Computed values

## Hg₂ZnSe₂Te in I4̄m2, no. 119
PBEsol results
formation energy: -0.30 eV/atom